Computed values

Al substituting for Si at the (113) twin boundary in C54 TiSi2, most stable site, one solute atom per 0.72 nm², with a the shortest axis and c the longest by r2SCAN → distance from the Al solute to the nearest Si atom 2.68 angstrom, distance from the Al solute to the nearest Ti atom 2.80 angstrom, Q_Bader(Al solute) 0.94 e, V_Voronoi of the Al solute 16.1 Å³
Al replacing Si at the (112)[1-10] STGB in C11b MoSi2, most stable site, one solute atom per 0.82 nm² by r2SCAN → distance from the Al solute to the nearest Si atom 2.59 angstrom, distance from the Al solute to the nearest Mo atom 2.65 angstrom, Q_Bader(Al solute) 1.90 e, V_Voronoi of the Al solute 13.9 Å³
Al substituting for Mo at the coincidence interface of tetragonal MoSi2(110) with Ti-terminated TiN(111), most stable site, one solute atom per 0.71 nm², matched at 4:9 surface cells, rotated by 0.1°, TiN strained by 0.9% and 0.6% by r2SCAN (remark: an idealized interface, with no sites tried inside the TiN) → distance from the Al solute to the nearest Si atom 2.43 angstrom, distance from the Al solute to the nearest Ti atom 2.63 angstrom, distance from the Al solute to the nearest Mo atom 2.93 angstrom, Q_Bader(Al solute) 1.27 e, Hirshfeld-projected local moment on the Al impurity atom 0.00 Bohr magnetons, V_Voronoi of the Al solute 14.4 Å³
Al substituting for W at the (114)[1-10] symmetric tilt grain boundary in C11b WSi2, most stable site, one solute atom per 0.82 nm² by r2SCAN → distance from the Al solute to the nearest Si atom 2.52 angstrom, distance from the Al solute to the nearest W atom 2.87 angstrom, Q_Bader(Al solute) 2.02 e, V_Voronoi of the Al solute 14.9 Å³
Al substituting for Co at the coincidence interface of Si-terminated CoSi2(111) with Ti(0001), most stable site, one solute atom per 0.86 nm², matched at 7:12 surface cells, rotated by 10.9°, Ti strained by -2.2% and -2.2% by r2SCAN (remark: an idealized interface, with no sites tried inside the Ti; the partner has distorted; the host has moments that may be an artifact; the interface was relaxed in a higher electronic state) → distance from the Al solute to the nearest Si atom 2.40 angstrom, distance from the Al solute to the nearest Ti atom 2.58 angstrom, Q_Bader(Al solute) 1.56 e, Hirshfeld-projected local moment on the Al impurity atom 0.01 Bohr magnetons, V_Voronoi of the Al solute 13.5 Å³